Simulation summary

With vdW-DF2, we obtain for the Co_Ni defect in Li₂NiO₆I in R3 (on 1 of 4 sublattice sites) a DOS within ~0.4 eV of EF of 0.305 states/eV per atom, a spin polarization near the Fermi level of 58.62 %, a total spin magnetic moment of the cell of 2.998 μB and a largest local magnetic moment (spin contribution) of 0.889 μB.
With rSCAN, we obtain for a neutral Si vacancy in Mg2Si in P4/nmm (24-atom cell) (remark: doubtful) a DOS within ~0.4 eV of EF of 0.239 states/eV per atom.